GaS in R-3m, no. 166, Rh on the Ga site, 1 in 14 / LDA / net spin magnetisation per cell: 2 Bohr magnetons / largest local spin magnetic moment μ_spin: 0.998 Bohr magnetons
wurtzite ZnS in P63mc, Ti substituting for Zn, 1 in 18 / PBEsol / net spin magnetisation per cell: 1.999 Bohr magnetons / largest local spin magnetic moment μ_spin: 1.353 Bohr magnetons
A-type Gd2O3, Se on the O site (4-fold site), 1 in 18 / r2SCAN / net spin magnetisation per cell: 84 Bohr magnetons / largest local spin magnetic moment μ_spin: 6.933 Bohr magnetons
Fe2TiO5 in C2/c, Co substituting for Fe, 1 in 8 / PBEsol / net spin magnetisation per cell: 1 Bohr magnetons / largest local spin magnetic moment μ_spin: 3.353 Bohr magnetons
TaVO5 in Pmc21, no. 26, neutral vacant O site (site 2 of 5), 28-atom cell / PBEsol (remark: doubtful: it relaxed to a cell whose proportions differ from the given one's by over 8%) / net spin magnetisation per cell: 1.5 Bohr magnetons / largest local spin magnetic moment μ_spin: 0.190 Bohr magnetons
CaMn2SnO6 in R3, no. 146, Ga on the Sn site, 1 in 4 / r2SCAN / net spin magnetisation per cell: 31 Bohr magnetons / largest local spin magnetic moment μ_spin: 3.906 Bohr magnetons
TlFeS2 in C2/m, no. 12, neutral vacant Fe site, 32-atom cell / HSE06 / net spin magnetisation per cell: 20 Bohr magnetons / largest local spin magnetic moment μ_spin: 3.188 Bohr magnetons
Cs2SnBr2Cl4 in I4/mmm, Se substituting for Br, 1 in 8 / WC / net spin magnetisation per cell: 1 Bohr magnetons / largest local spin magnetic moment μ_spin: 0.817 Bohr magnetons
Sc2I3 in C2/m, neutral Sc vacancy (4-fold site), 30-atom cell / rVV10 / net spin magnetisation per cell: 3 Bohr magnetons / largest local spin magnetic moment μ_spin: 0.349 Bohr magnetons
ilmenite-type ZnGeO3, Cr on the Zn site, 1 in 8 / r2SCAN+rVV10 (remark: doubtful: the k-mesh, or the interpolation on it, may be too coarse) / net spin magnetisation per cell: 3.925 Bohr magnetons
MnSb2S4 in P-1, no. 2, N on the S site (site 2 of 4), 1 in 16 / r2SCAN+rVV10 (remark: not the ground state) / net spin magnetisation per cell: 19 Bohr magnetons / largest local spin magnetic moment μ_spin: 4.435 Bohr magnetons
SrAuAs in P63/mmc, no. 194, Ge on the As site, 1 in 8 / r2SCAN+rVV10 (remark: doubtful) / net spin magnetisation per cell: 0.283 Bohr magnetons / largest local spin magnetic moment μ_spin: 0.025 Bohr magnetons